beta-silicon nitride, As on the N site (AsN), on the N site with 3 Si neighbours at a mean 1.74 Å, net spin 1 μB at charge -3 and 0 μB at charge -4
functional: HISS
remark: it has rearranged away from the named sites; one charge is never the lowest (negative U); an unsure charge correction; such values missed their lab check
vertical photoionisation energy for electron release from charge state -4: 2.12 eV
classical (Franck-Condon) emission energy for radiative hole capture at charge -4: 4.50 eV

m-hafnium oxide, F–H complex (F_i–H_i), net spin 1 μB at charge -1 and 0 μB at charge -2, in a metastable form at charge -2
functional: r²SCAN
remark: one charge is never the lowest (negative U); the pair isn't bound at some charges; one charge would lose its carrier to a band; such energies were too low in their lab check
vertical photoionisation energy for electron release from charge state -2: 0.20 eV

baddeleyite (zirconia), Te on the O site (TeO), on the O site with 3 Zr neighbours at a mean 2.09 Å, net spin 0 μB at charge +8 and 1 μB at charge +7
functional: DD-r2SCAN
remark: it has rearranged away from the named sites; one charge is never the lowest (negative U); an unsure charge correction; the host also self-traps holes; such values missed their lab check
optical ionization energy (vertical) for hole detrapping from charge +8: 4.53 eV